First-principles data

| compound | space group | system | functional | remark | result |
|---|---|---|---|---|---|
| BaAl(BO3)F2 | P63/m | electrons | HSE06+SOC | - | highest power factor over relaxation time (with a coefficient of at least 100 microvolt per K, 300 K) 2.8 ×10¹⁰ W/(m K² s); highest power factor over relaxation time (with a coefficient of at least 100 microvolt per K, 600 K) 7.9 ×10¹⁰ W/(m K² s); highest power factor over relaxation time (with a coefficient of at least 100 microvolt per K, 900 K) 35 ×10¹⁰ W/(m K² s) |
| tetragonal Ag1 As1 In2 Te2 | I-4m2 | mobile holes (h⁺) | r2SCAN+SOC | The undoped crystal's own electrons and holes change the coefficient by 10 μV/K or more up to 10¹⁹ per cm³ at 300 K, up to 10¹⁹ at 600 K and up to 10²⁰ at 900 K, and the second set's often at heavier doping and lower temperature too. Those values, of which some even have their sign reversed, hang on the gap, and on giving electrons and holes the same relaxation time. r2SCAN usually makes a gap too narrow. HSE06 gives these bands a gap of 0.34 eV | highest power factor over relaxation time (with a coefficient of at least 100 microvolt per K, 300 K) 6.0 ×10¹⁰ W/(m K² s); highest power factor over relaxation time (with a coefficient of at least 100 microvolt per K, 600 K) 29 ×10¹⁰ W/(m K² s) |